r2SCAN meta-GGA run on Ca13Pd2 (P-1, no. 2) (remark: metallic, and in good metals electrons carry most of the heat) finished: K/μ = 1.73, longitudinal sound velocity = 4.00 km/s, shear-wave speed c_s = 2.29 km/s, average sound velocity = 2.54 km/s, Debye temperature = 223 K, theoretical minimum κ_L = 0.42 W/mK
r2SCAN shifted to the HSE06 gap run on Li3Mg2O6Ta (C2/m, no. 12) finished: threshold energy for direct absorption of 1 per micrometer = 6.23 eV, computed blueshift of the absorption onset from the bandgap = 0.25 eV, threshold energy for direct absorption of 10 per micrometer = 6.44 eV, 589 nm absorption coefficient due to k-conserving transitions = 0.00 per μm, limiting efficiency of a 0.5-micrometre-thick solar cell based on the direct absorption spectrum = 0.0 %